DFT results

Crystal, Symmetry, System, Theory, Result
A15 V3Pd, -, "Mo dopant on a vanadium site, 16.7% Mo doping", r²SCAN-L, DOS within ~0.4 eV of E_F 1.307 states/eV per atom
TaNiP, Pnma, "(010) facet, film thickness 5.3 Å", r2SCAN, computed band gap 0.00 eV
MgMn6P4, P-6m2, "neutral P vacancy (9-fold site), supercell of 33 atoms", PBEsol+DMFT, maximum long-time d-shell magnetic moment in the paramagnetic phase 2.369 μB; largest instantaneous d-shell moment m_inst 2.870 μB
SrZnSi, P63/mmc, "Ge substituting for Si, 1 in 8", r2SCAN, substitution energy E_sub -0.33 eV